1. a-InGaZnO (In:Ga:Zn = 1:3:6), Ga atom (bonded to 5 O; 2.46 Å from the defect) at interstitial H (charge +1; as a hydroxyl; nearest metals Zn at 2.3 Å, Zn at 2.4 Å, Ga at 2.5 Å, Zn at 2.6 Å and Ga at 2.7 Å): r2SCAN meta-GGA (remark: not checked against measurements; a learned potential made the glass; without the cell's charged background, about 0.2 eV higher per unit of positive charge; with the core hole its sign may differ) initial-state Ga 1s core-level shift (CLS) from the mean Ga binding energy in the defect-free film 0.09 eV, initial-state contribution to the Ga 1s binding energy shift, referenced to the same atom with no defect present 0.29 eV
2. a-GaZnO (Ga:Zn = 5:1), Ga atom (bonded to 4 O; 2.84 Å from the defect) at an O vacancy (charge +2; the missing O was bonded to 3 Ga and 1 Zn; nearest metals Ga at 1.9 Å, Ga at 2.3 Å, Zn at 2.5 Å, Ga at 2.8 Å and Ga at 3.0 Å): r2SCAN meta-GGA (remark: not checked against measurements; a learned potential made the glass; includes a lasting rearrangement of the glass; without the cell's charged background, about 0.2 eV higher per unit of positive charge; with the core hole its sign may differ) initial-state Ga 1s core-level shift (CLS) from the mean Ga binding energy in the defect-free film 0.16 eV, initial-state contribution to the Ga 1s binding energy shift, referenced to the same atom with no defect present 0.24 eV
3. a-GaZnO (Ga:Zn = 2:1), Ga atom (bonded to 4 O; 2.70 Å from the defect) at interstitial H (charge -1; as a hydroxyl; nearest metals Ga at 2.5 Å, Zn at 2.5 Å, Zn at 2.5 Å, Zn at 2.6 Å and Ga at 2.7 Å): r2SCAN meta-GGA (remark: not checked against measurements; a learned potential made the glass; metals trap two of the electrons; includes a lasting rearrangement of the glass; without the cell's charged background, about 0.2 eV higher per unit of positive charge; with the core hole its sign may differ) initial-state Ga 1s core-level shift (CLS) from the mean Ga binding energy in the defect-free film -0.41 eV, initial-state contribution to the Ga 1s binding energy shift, referenced to the same atom with no defect present -0.02 eV
4. a-InGaO (In:Ga = 1:5), Ga atom (neighbours O at 1.81, 1.82, 1.86 and 1.92 Å; nearest metal Ga at 2.76 Å; 2.17 Å from the defect) at an O vacancy (charge +2; the missing O was bonded to 1 In and 2 Ga; nearest metals Ga at 2.2 Å, In at 2.3 Å, Ga at 2.7 Å, Ga at 2.9 Å and Ga at 3.3 Å): r2SCAN meta-GGA (remark: not checked against measurements; a learned potential made the glass; without the cell's charged background, about 0.2 eV higher per unit of positive charge; with the core hole its sign may differ) initial-state Ga 1s core-level shift (CLS) from the mean Ga binding energy in the defect-free film 0.63 eV, initial-state contribution to the Ga 1s binding energy shift, referenced to the same atom with no defect present 0.69 eV
5. a-InGaZnO (In:Ga:Zn = 2:1:2), Ga atom (bonded to 4 O; 3.45 Å from the defect) at interstitial H (charge -1; as a hydroxyl; nearest metals Zn at 2.3 Å, Zn at 2.4 Å, In at 2.4 Å, Zn at 2.5 Å and Ga at 3.3 Å): r2SCAN meta-GGA (remark: not checked against measurements; a learned potential made the glass; it may ionize in a larger cell; metals trap two of the electrons, and in HSE06 such forms are almost never as stable as charge +1; without the cell's charged background, about 0.2 eV higher per unit of positive charge; with the core hole its sign may differ) initial-state Ga 1s core-level shift (CLS) from the mean Ga binding energy in the defect-free film -0.49 eV, initial-state contribution to the Ga 1s binding energy shift, referenced to the same atom with no defect present 0.12 eV
6. amorphous In-Ga-Zn oxide (In:Ga:Zn = 1:2:1), Ga atom (bonded to 4 O; 3.33 Å from the defect) at an O vacancy holding one H (charge -1; as H on metal; the missing O was bonded to 1 In and 2 Ga; nearest metals Ga at 1.9 Å, In at 2.0 Å, Ga at 2.5 Å, Zn at 2.7 Å and In at 3.1 Å): r2SCAN meta-GGA (remark: not checked against measurements; a learned potential made the glass; metals trap two of the electrons, and in HSE06 such forms are almost never as stable as charge +1; includes a lasting rearrangement of the glass; without the cell's charged background, about 0.2 eV higher per unit of positive charge; with the core hole its sign may differ) initial-state Ga 1s core-level shift (CLS) from the mean Ga binding energy in the defect-free film 0.06 eV, initial-state contribution to the Ga 1s binding energy shift, referenced to the same atom with no defect present 0.06 eV
7. a-InGaO (In:Ga = 1:2), Ga atom (bonded to 4 O; 3.42 Å from the defect) at an O vacancy holding two H (charge 0; as two H on metals; the missing O was bonded to 2 In and 1 Ga; nearest metals Ga at 1.9 Å, Ga at 2.7 Å, In at 2.9 Å, Ga at 3.2 Å and In at 3.3 Å): r2SCAN meta-GGA (remark: not checked against measurements; a learned potential made the glass; with the core hole its sign may differ) initial-state Ga 1s core-level shift (CLS) from the mean Ga binding energy in the defect-free film -0.82 eV, initial-state contribution to the Ga 1s binding energy shift, referenced to the same atom with no defect present -0.23 eV
8. a-InGaZnO (In:Ga:Zn = 4:1:1), Ga atom (bonded to 5 O; 2.79 Å from the defect) at interstitial H (charge -1; as H on metal; nearest metals Zn at 1.6 Å, In at 1.9 Å, Ga at 2.8 Å, In at 2.9 Å and Ga at 3.0 Å): r2SCAN meta-GGA (remark: not checked against measurements; a learned potential made the glass; usually not the lowest form at this charge; includes a lasting rearrangement of the glass; without the cell's charged background, about 0.2 eV higher per unit of positive charge; with the core hole its sign may differ) initial-state Ga 1s core-level shift (CLS) from the mean Ga binding energy in the defect-free film -0.53 eV, initial-state contribution to the Ga 1s binding energy shift, referenced to the same atom with no defect present -0.25 eV
9. amorphous Ga-Zn oxide (Ga:Zn = 1:1), Ga atom (bonded to 4 O; 3.31 Å from the defect) at an O vacancy (charge 0; the missing O was bonded to 2 Ga and 1 Zn; nearest metals Ga at 1.4 Å, Zn at 1.9 Å, Ga at 2.0 Å, Ga at 3.3 Å and Ga at 3.4 Å): r2SCAN meta-GGA (remark: not checked against measurements; a learned potential made the glass; with the core hole its sign may differ) initial-state Ga 1s core-level shift (CLS) from the mean Ga binding energy in the defect-free film -0.23 eV, initial-state contribution to the Ga 1s binding energy shift, referenced to the same atom with no defect present -0.23 eV
10. amorphous In-Ga-Zn oxide (In:Ga:Zn = 2:3:1), Ga atom (bonded to 4 O; 3.76 Å from the defect) at interstitial H (charge -1; as H on metal; nearest metals In at 1.7 Å, Zn at 2.7 Å, Zn at 2.9 Å, Ga at 3.3 Å and Ga at 3.8 Å): r2SCAN meta-GGA (remark: not checked against measurements; a learned potential made the glass; usually not the lowest form at this charge; includes a lasting rearrangement of the glass; without the cell's charged background, about 0.2 eV higher per unit of positive charge; with the core hole its sign may differ) initial-state Ga 1s core-level shift (CLS) from the mean Ga binding energy in the defect-free film 0.02 eV, initial-state contribution to the Ga 1s binding energy shift, referenced to the same atom with no defect present -0.02 eV
11. a-InGaO (In:Ga = 3:1), Ga atom (bonded to 5 O; 3.98 Å from the defect) at interstitial H (charge +1; as a hydroxyl; nearest metals In at 2.6 Å, In at 2.6 Å, In at 2.6 Å, In at 2.8 Å and In at 3.2 Å): r2SCAN meta-GGA (remark: not checked against measurements; a learned potential made the glass; includes a lasting rearrangement of the glass; without the cell's charged background, about 0.2 eV higher per unit of positive charge; with the core hole its sign may differ) initial-state Ga 1s core-level shift (CLS) from the mean Ga binding energy in the defect-free film 0.24 eV, initial-state contribution to the Ga 1s binding energy shift, referenced to the same atom with no defect present 0.07 eV
12. a-InGaZnO (In:Ga:Zn = 1:3:2), Ga atom (bonded to 4 O; 3.66 Å from the defect) at an O vacancy with one H 3.9 Å away (charge -1; as H on metal; the missing O was bonded to 1 Ga and 3 Zn; the metals nearest to the vacant site are Ga at 1.6 Å, Zn at 1.6 Å, Ga at 2.0 Å, Ga at 3.2 Å and Ga at 3.3 Å): r2SCAN meta-GGA (remark: not checked against measurements; a learned potential made the glass; it may ionize in a larger cell; metals trap two of the electrons, and in HSE06 such forms are almost never as stable as charge +1; without the cell's charged background, about 0.2 eV higher per unit of positive charge; with the core hole its sign may differ) initial-state Ga 1s core-level shift (CLS) from the mean Ga binding energy in the defect-free film 0.33 eV, initial-state contribution to the Ga 1s binding energy shift, referenced to the same atom with no defect present 0.10 eV
13. a-InGaO (In:Ga = 2:1), Ga atom (neighbours O at 1.80, 1.86, 1.88 and 1.89 Å; nearest metal In at 2.98 Å; 2.52 Å from the defect) at an O vacancy (charge +2; the missing O was bonded to 3 Ga; nearest metals Ga at 2.2 Å, Ga at 2.5 Å, Ga at 2.6 Å, Ga at 2.8 Å and Ga at 3.1 Å): r2SCAN meta-GGA (remark: not checked against measurements; a learned potential made the glass; the structure isn't a minimum in HSE06; without the cell's charged background, about 0.2 eV higher per unit of positive charge; with the core hole its sign may differ) initial-state Ga 1s core-level shift (CLS) from the mean Ga binding energy in the defect-free film 0.49 eV, initial-state contribution to the Ga 1s binding energy shift, referenced to the same atom with no defect present 0.46 eV
14. amorphous In-Ga-Zn oxide (In:Ga:Zn = 1:4:1), Ga atom (bonded to 5 O; 3.39 Å from the defect) at interstitial H (charge +1; as a hydroxyl; nearest metals Ga at 2.3 Å, In at 2.8 Å, Ga at 3.0 Å, Zn at 3.1 Å and Ga at 3.2 Å): r2SCAN meta-GGA (remark: not checked against measurements; a learned potential made the glass; includes a lasting rearrangement of the glass; without the cell's charged background, about 0.2 eV higher per unit of positive charge; with the core hole its sign may differ) initial-state Ga 1s core-level shift (CLS) from the mean Ga binding energy in the defect-free film -0.07 eV, initial-state contribution to the Ga 1s binding energy shift, referenced to the same atom with no defect present 0.01 eV
15. amorphous-phase Ga$_{2}$O$_{3}$, Ga atom (bonded to 5 O; 2.38 Å from the defect) at interstitial H (charge +1; as a hydroxyl; nearest metals Ga at 2.4 Å, Ga at 2.4 Å, Ga at 2.8 Å, Ga at 3.0 Å and Ga at 3.3 Å): r2SCAN meta-GGA (remark: not checked against measurements; a learned potential made the glass; without the cell's charged background, about 0.2 eV higher per unit of positive charge; with the core hole its sign may differ) initial-state Ga 1s core-level shift (CLS) from the mean Ga binding energy in the defect-free film 0.14 eV, initial-state contribution to the Ga 1s binding energy shift, referenced to the same atom with no defect present 0.20 eV
16. a-InGaZnO (In:Ga:Zn = 3:2:1), Ga atom (bonded to 4 O; 3.38 Å from the defect) at interstitial H (charge +1; as a hydroxyl; nearest metals Ga at 2.5 Å, In at 2.7 Å, Zn at 2.8 Å, Ga at 3.1 Å and In at 3.1 Å): r2SCAN meta-GGA (remark: not checked against measurements; a learned potential made the glass; includes a lasting rearrangement of the glass; without the cell's charged background, about 0.2 eV higher per unit of positive charge; with the core hole its sign may differ) initial-state Ga 1s core-level shift (CLS) from the mean Ga binding energy in the defect-free film 0.25 eV, initial-state contribution to the Ga 1s binding energy shift, referenced to the same atom with no defect present 0.13 eV
17. a-InGaZnO (In:Ga:Zn = 3:1:2), Ga atom (bonded to 4 O; 3.74 Å from the defect) at an O vacancy with one H 2.0 Å away (charge -1; as H on metal; the missing O was bonded to 3 In; the metals nearest to the vacant site are In at 1.7 Å, In at 1.7 Å, In at 2.2 Å, Ga at 3.6 Å and Ga at 3.6 Å): r2SCAN meta-GGA (remark: not checked against measurements; a learned potential made the glass; metals trap two of the electrons, and in HSE06 such forms are almost never as stable as charge +1; without the cell's charged background, about 0.2 eV higher per unit of positive charge; with the core hole its sign may differ) initial-state Ga 1s core-level shift (CLS) from the mean Ga binding energy in the defect-free film 0.46 eV, initial-state contribution to the Ga 1s binding energy shift, referenced to the same atom with no defect present 0.12 eV
18. a-InGaO (In:Ga = 1:1), Ga atom (bonded to 4 O; 2.62 Å from the defect) at an O vacancy with one H 2.1 Å away (charge -1; as H on metal; the missing O was bonded to 2 In and 1 Ga; the metals nearest to the vacant site are Ga at 1.6 Å, In at 2.0 Å, In at 2.2 Å, In at 3.7 Å and Ga at 3.7 Å): r2SCAN meta-GGA (remark: not checked against measurements; a learned potential made the glass; it may ionize in a larger cell; metals trap two of the electrons, and in HSE06 such forms are almost never as stable as charge +1; without the cell's charged background, about 0.2 eV higher per unit of positive charge; with the core hole its sign may differ) initial-state Ga 1s core-level shift (CLS) from the mean Ga binding energy in the defect-free film 0.16 eV, initial-state contribution to the Ga 1s binding energy shift, referenced to the same atom with no defect present -0.02 eV
19. a-InGaZnO (In:Ga:Zn = 2:1:3), Ga atom (bonded to 5 O; 3.45 Å from the defect) at an O vacancy with one H 3.7 Å away (charge +1; as H on metal; the missing O was bonded to 3 In and 2 Zn; the metals nearest to the vacant site are Zn at 2.2 Å, In at 2.2 Å, In at 2.3 Å, In at 2.5 Å and Zn at 2.5 Å): r2SCAN meta-GGA (remark: not checked against measurements; a learned potential made the glass; without the cell's charged background, about 0.2 eV higher per unit of positive charge; with the core hole its sign may differ) initial-state Ga 1s core-level shift (CLS) from the mean Ga binding energy in the defect-free film -0.25 eV, initial-state contribution to the Ga 1s binding energy shift, referenced to the same atom with no defect present -0.05 eV